DFT results

We ran rev-vdW-DF2 with spin-orbit coupling on a parallel bilayer of H-MoTe2 in AbA BcB stacking (under a vertical pressure of 2 GPa, sites lettered from the bottom, anions in capitals) (remark: not checked against measurements) and found that its splitting of the top two valence bands at K is 107 meV and its mean electrostatic potential at the upper layer's atoms minus the lower's is -80.1 mV. When a rhombohedral-stacked WSe2 bilayer in the AbA BcB configuration (under a vertical pressure of 0.5 GPa, sites lettered from the bottom, anions in capitals) is calculated with rev-vdW-DF2 with spin-orbit coupling (remark: not checked against measurements), the splitting of the top two valence bands at K is 71 meV and the mean electrostatic potential at the upper layer's atoms minus the lower's is -57.5 mV. We ran HSE06 on r2SCAN+rVV10 geometries on a rhombohedral-stacked MoSe2 bilayer in the AbA BcB configuration (at -2% biaxial strain, sites lettered from the bottom, anions in capitals) (remark: not checked against measurements) and found that its splitting of the top two valence bands at K is 43 meV and its mean electrostatic potential at the upper layer's atoms minus the lower's is -37.3 mV. We ran r2SCAN+rVV10 on a rhombohedral-stacked WS2 bilayer in the AbA BcB configuration (sites lettered from the bottom, anions in capitals) (remark: not checked against measurements) and found that its splitting of the top two valence bands at K is 59 meV, its mean electrostatic potential at the upper layer's atoms minus the lower's is -52.5 mV and its electron transfer from the lower layer to the upper is 1.63 ×10¹² cm⁻².